Computed values

According to r2SCAN meta-GGA, Li2C2 (Immm) has a mean Bader basin volume (Li) of 3.4 Å³ and a mean Bader basin volume (C) of 19.9 Å³.
At the r²SCAN+rVV10 level, Ac3SiSe2 (Immm) shows a states at the Fermi level of 0.31 per eV per atom.
According to r²SCAN+U, NaNi2H3S2O10 (C2/m) has a volume of 10 Å³/atom.
At the r2SCAN meta-GGA level, ZrMoN (P4/nmm) shows a states at the Fermi level per eV per atom of its element (Zr 4d) of 0.37, a states at the Fermi level per eV per atom of its element (Mo 4d) of 0.61 and a states at the Fermi level per eV per atom of its element (N 2p) of 0.11.